near-interface Ge vacancy in SiO2/Si0.5Ge0.5(001) (Si0.5Ge0.5 pseudomorphic to Si), at a depth of 2.0 Å in the Si0.5Ge0.5 from interface 2, with 1 Ge + 3 Si as nearest neighbors; HSE06 (remark: one site in one model; the defect moves or rebonds away from this site); net spin magnetic moment in charge state 0 0.00 Bohr magnetons; minimum silicon–silicon separation across the vacancy in the 0 charge state 2.38 Å
Si_3≡Si• + O near the Si2N2O/Si(001) interface, distance from interface 2 into the Si: 1.0 Å; HSE06 (remark: one site in one model; the passivant also bonds to other atoms); net spin magnetic moment in charge state -1 0.00 Bohr magnetons; shortest bond length of the O atom, to Si, charge state -1 1.599 Å; intrinsic atomic orbital (IAO) partial charge of O in charge state -1 -0.90 e
a regular Si-Si bond near the interface of SiO2 on relaxed Si0.75Ge0.25(001), 1.3 Å into the Si0.75Ge0.25 from interface 2, at a site bonded to 2 O + 2 Si; HSE06 (remark: one site in one model); net spin magnetic moment in charge state 0 0.00 Bohr magnetons; shortest distance across the site, Si-Si (charge state 0) 2.32 Å
S-for-N substitution at a threefold N bonded to three Ga, close to the interface between SiO2 and the polar faces of Al0.25Ga0.75N, N-face Al0.25Ga0.75N(000-1)/SiO2, interface no. 2, 1.1 Å on the Al0.25Ga0.75N side; HSE06 (remark: one site in one model); net spin magnetic moment in charge state +1 1 Bohr magnetons; shortest bond length of the S atom, to Ga, charge state +1 2.244 Å; intrinsic atomic orbital (IAO) partial charge of S in charge state +1 0.00 e; peak single-atom spin from Hirshfeld population analysis, on O, in the +1 charge state 0.56 Bohr magnetons
regular C-C bond with added NH near the interface of SiO2 on the polar faces of 4H-SiC (model 4), d = 1.1 Å into 4H-SiC, interface 1: SiO2/Si-face 4H-SiC(0001); HSE06 (remark: one site in one model; the defect moves or rebonds away from this site); net spin magnetic moment in charge state +2 0.00 Bohr magnetons
In vacancy near the Al2O3/cation-terminated In0.5Ga0.5As(001) interface, 3.3 Å into the In0.5Ga0.5As from interface 2, the lower cation-terminated (001) face of In0.5Ga0.5As against Al2O3, at a site bonded to 4 As; HSE06 (remark: one site in one model; the defect moves or rebonds away from this site); net spin magnetic moment in charge state -1 0.00 Bohr magnetons; minimum arsenic–arsenic separation across the vacancy in the -1 charge state 3.82 Å
O vacancy next to 2 substitutional N on 2 neighboring O sites, near the interface of amorphous HfO2 on amorphous In2O3, within non-crystalline HfO2, 0.0 Å from interface no. 1; HSE06 (remark: one site in one model; involves a charge at which two N have bonded as N2 or its anion; the defect moves or rebonds away from this site; its depth differs with its charge); net spin magnetic moment in charge state +6 0.00 Bohr magnetons
O-decorated V_N near the interface between SiO2 and the polar GaN surfaces, N-face GaN(000-1)/SiO2, interface no. 2, 5.9 Å on the GaN side; HSE06 (remark: one site in one model); net spin magnetic moment in charge state +1 0.00 Bohr magnetons; shortest bond length of the O atom, to Ga, charge state +1 2.017 Å; intrinsic atomic orbital (IAO) partial charge of O in charge state +1 -0.70 e